[HSE06 ΔSCF on r²SCAN+rVV10 geometries] gaseous titanium tetraiodide (TiI4), Ti atom (bonded to 4 I), isolated molecule (remark: less sure for a transition metal in a compound): Ti 2p3/2 binding energy shift relative to Ti bonded to 4 Cl in gas-phase TiCl4 = -1.88 eV